KLi₂CuI₄ [I4̄2m] | r²SCAN+rVV10 | field gradient Vzz (K): 0.34 ×10²¹ V/m² | field gradient's asymmetry (K): 0.00 | quadrupole coupling size (K): 0.490 MHz | highest NQR line (K): 0.245 MHz | field gradient Vzz (Li): 0.138 ×10²¹ V/m² | field gradient's asymmetry (Li): 0.00